4H-SiC, Mg–B defect pair (Mg_{Si}–B_{Si}), both defects at cubic (k) sites of the Si sublattice, net magnetic moment 1 μB at q = -2 and 0 μB at q = -3, not the lowest-energy form but a metastable one at q = -3 by DD-r²SCAN (remark: the pair isn't bound at some charges; such values missed their lab check) -> lattice relaxation energy in charge state -2, starting from the relaxed structure of charge state -3 0.43 eV, Huang–Rhys factor on the q = -2 potential energy surface, starting from the q = -3 structure 5.5, effective harmonic phonon energy of the q = -2 potential energy curve in the -2/-3 configuration coordinate diagram 70 meV, lattice relaxation energy in charge state -3, starting from the relaxed structure of charge state -2 0.46 eV, Huang–Rhys factor on the q = -3 potential energy surface, starting from the q = -2 structure 5.6, effective harmonic phonon energy of the q = -3 potential energy curve in the -2/-3 configuration coordinate diagram 76 meV